First-principles data

| crystal | symmetry | theory | result |
|---|---|---|---|
| AgY2Se | No. 63 | r²SCAN | nearest-neighbour spacing d(Ag–Ag) 2.87 angstrom; shortest Y–Se bond length 2.88 angstrom |
| NbZrCa4Na2Si4O17F | No. 4 | r²SCAN | per-atom electron population of the occupied Zr(4d) states 1.7; barycentre of the filled part of the Zr 4d band referenced to the valence band edge E_v -3.42 eV; per-atom electron population of the occupied Nb(4d) states 2.5; barycentre of the filled part of the Nb 4d band referenced to the valence band edge E_v -3.18 eV; per-atom electron population of the occupied Si(3p) states 0.9; barycentre of the filled part of the Si 3p band referenced to the valence band edge E_v -3.88 eV |
| SnAu2Sr2 | No. 15 | r²SCAN | V_zz(Sr) 3.14 ×10²¹ V/m²; η of the EFG at Sr 0.45; abs(C_Q) for Sr 23.1 MHz; max. NQR freq. (Sr) 3.79 MHz; V_zz(Sn) 8.22 ×10²¹ V/m²; η of the EFG at Sn 0.22 |
| GaPtPr | No. 62 | r²SCAN | reflectivity (450 nm) 45 %; reflectivity (550 nm) 49 %; reflectivity (633 nm) 55 %; reflectivity (650 nm) 57 % |